1. elementary step Ti(CH3)F3* + * → TiF3* + CH3* on Al-terminated Al3Ti(110): r2SCAN+rVV10//rev-vdW-DF2 (remark: the same calculation in rev-vdW-DF2 missed its lab check) forward barrier Ea,fwd, referenced to the adsorbed reactant 0.92 eV
2. the reaction CH3N* → CH2N* + H* on Si-terminated MnP-type RhSi(011) (axes b < a < c): optB88-vdW//rev-vdW-DF2 (remark: the same calculation in rev-vdW-DF2 missed its lab check) forward barrier Ea,fwd, referenced to the adsorbed reactant 0.43 eV
3. the reaction Si3H8* → SiH3SiHSiH3* + H* on Si-terminated CoSi2(111) precovered with 16.1 Si per nm², 1.12 nm² cell: RPBE//rev-vdW-DF2 (remark: the reactant is unbound in this method, so this means little) forward barrier Ea,fwd, referenced to the adsorbed reactant 0.66 eV
4. reaction cyclo[C(CH3)CH2CH2CHCH]* → MeCpH* + H* on Si-terminated PtSi(011) (axes b < a < c), MeCpH: 1-methylcyclopentadiene: rev-vdW-DF2 (remark: this method missed its lab check) forward barrier Ea,fwd, referenced to the adsorbed reactant 1.00 eV
5. splitting of surface-bound Ta(HI)NI into surface-bound TaNI and HI on the nitrogen-terminated (10-11) face of the epsilon phase of TaN: RPBE//rev-vdW-DF2 forward barrier Ea,fwd, referenced to the adsorbed reactant 0.67 eV
6. Al–ligand bond cleavage in Al(N(CH3)3)* to give Al* + N(CH3)3* on W(110): RPBE//rev-vdW-DF2 (remark: the barrier may be too low, as DFT didn't follow the whole path) forward barrier Ea,fwd, referenced to the adsorbed reactant 1.14 eV
7. the reaction cyclo[CH(SiH3)CHCHCHCH]* → (Cp)* + SiH3* on Si-terminated hexagonal MoSi2(10-11): optB88-vdW//rev-vdW-DF2 (remark: the same calculation in rev-vdW-DF2 missed its lab check; the surface itself rearranges) forward barrier Ea,fwd, referenced to the adsorbed reactant 1.51 eV, transition-state energy referenced to the vapour-phase reactant 0.30 eV
8. elementary step C2H6* + * → C2H5* + H* on Rh(111): r2SCAN+rVV10//rev-vdW-DF2 (remark: the same calculation in rev-vdW-DF2 missed its lab check; the slab's lower magnetic state isn't used) forward barrier Ea,fwd, referenced to the adsorbed reactant 0.54 eV, transition-state energy referenced to the vapour-phase reactant 0.14 eV
9. the reaction CH3C(O)O* → CH2C(O)O* + H* on Co(0001): optB88-vdW//rev-vdW-DF2 (remark: the same calculation in rev-vdW-DF2 missed its lab check) forward barrier Ea,fwd, referenced to the adsorbed reactant 1.34 eV
10. SiF2(a) → SiF(a) + F(a) on the Mo(110) surface with a preadsorbed silicon density of 14.3 atoms/nm², 1.12 nm² cell: optB88-vdW//rev-vdW-DF2 (remark: the same calculation in rev-vdW-DF2 missed its lab check on clean surfaces' barriers; the saddle has no imaginary mode on a rigid slab) forward barrier Ea,fwd, referenced to the adsorbed reactant 0.72 eV, activation energy of the reverse reaction from the separately adsorbed products 0.60 eV, transition-state energy referenced to the vapour-phase reactant -0.83 eV, transition-state destabilisation relative to the clean surface, both energies referenced to the gas (positive = less stable) 1.21 eV
11. elementary step CHC(O)O* + * → CC(O)O* + H* on Ir(211): r2SCAN+rVV10//rev-vdW-DF2 (remark: the same calculation in rev-vdW-DF2 missed its lab check; the saddle has no imaginary mode on a rigid slab; the saddle is mainly another motion than the bond's breaking) forward barrier Ea,fwd, referenced to the adsorbed reactant 1.00 eV
12. reaction Al(iPr-amd)(CH3)* → Al(iPr-amd)* + CH3* on Al-terminated θ-CuAl2(001), iPr-amd: N,N'-diisopropylacetamidinate: rev-vdW-DF2 (remark: this method missed its lab check) forward barrier Ea,fwd, referenced to the adsorbed reactant 0.70 eV
13. the reaction Al(CH3)3Cl* → Al(CH3)3* + Cl* on Al/Co-terminated CoAl(110): rev-vdW-DF2 (remark: this method missed its lab check; the barrier may be too low, as DFT didn't follow the whole path) forward barrier Ea,fwd, referenced to the adsorbed reactant 0.12 eV
14. splitting of chemisorbed SiClF2 into adsorbed SiClF and a fluorine adatom on Si-terminated WSi2(112) with the tetragonal structure: r2SCAN+rVV10//rev-vdW-DF2 (remark: the same calculation in rev-vdW-DF2 missed its lab check; the surface itself rearranges) forward barrier Ea,fwd, referenced to the adsorbed reactant 0.33 eV
15. reaction ZrCp2* → Zr(Cp)* + (Cp)* on Si-terminated ZrSi2(021) (axes c < a < b): rev-vdW-DF2 (remark: this method missed its lab check; DFT didn't follow the whole path) forward barrier Ea,fwd, referenced to the adsorbed reactant 1.26 eV
16. the reaction AlH3Cl* → AlH2Cl* + H* on Cu(111): optB88-vdW//rev-vdW-DF2 (remark: the same calculation in rev-vdW-DF2 missed its lab check) forward barrier Ea,fwd, referenced to the adsorbed reactant 0.12 eV
17. reaction AlH(N(CH3)2)2* → Al(N(CH3)2)2* + H* on Al/Rh-terminated RhAl(110): rev-vdW-DF2 (remark: this method missed its lab check) forward barrier Ea,fwd, referenced to the adsorbed reactant 0.22 eV, transition-state energy referenced to the vapour-phase reactant -3.14 eV
18. surface reaction CH3CCH2* → CH3CCH* + H* on the Al-terminated γ-TiAl(110) surface: rev-vdW-DF2 (remark: this method missed its lab check) forward barrier Ea,fwd, referenced to the adsorbed reactant 0.29 eV
19. decomposition step of surface-bound cyclic C(CHCH)CCCHCH to cyclic C(CHC)CCCHCH plus adsorbed H on Ru(10-15): rev-vdW-DF2 (remark: this method missed its lab check) forward barrier Ea,fwd, referenced to the adsorbed reactant 0.52 eV
20. elementary step *SiH2 → *SiH + *H over Sc/Si-terminated ScSi(010) (lattice parameters ordered c < a < b): optB88-vdW//rev-vdW-DF2 (remark: the same calculation in rev-vdW-DF2 missed its lab check; the program warned about an electronic state; the barrier may be too low, as DFT didn't follow the whole path) forward barrier Ea,fwd, referenced to the adsorbed reactant 0.22 eV
21. surface reaction Nb(cyclo[CCHCHCHCH])(CO)4(ads) → Nb(CO)4(ads) + cyclo[CCHCHCHCH](ads) on NbSi2(10-12) (Si termination): r2SCAN+rVV10//rev-vdW-DF2 (remark: the same calculation in rev-vdW-DF2 missed its lab check; the surface itself rearranges) forward barrier Ea,fwd, referenced to the adsorbed reactant 1.16 eV
22. TiBr* → Ti* + Br* step on the mixed N–Ti-terminated TiN(100) slab: r2SCAN+rVV10//rev-vdW-DF2 (remark: the same calculation in rev-vdW-DF2 missed its lab check; the top lies below the separated reactants or products) forward barrier Ea,fwd, referenced to the adsorbed reactant 1.03 eV
23. Mo(NH3)F4* dissociation to MoF4* + NH3* on β-Mo2N(001) (Mo/N termination): rev-vdW-DF2 (remark: this method missed its lab check; the barrier may be too low, as DFT didn't follow the whole path) forward barrier Ea,fwd, referenced to the adsorbed reactant 0.97 eV
24. the reaction Al(CH3CH(CH2)CH3)Cl* → AlCl* + CH3CH(CH2)CH3* on Al/Ni-terminated NiAl(110): r2SCAN+rVV10//rev-vdW-DF2 (remark: the same calculation in rev-vdW-DF2 missed its lab check) forward barrier Ea,fwd, referenced to the adsorbed reactant 0.65 eV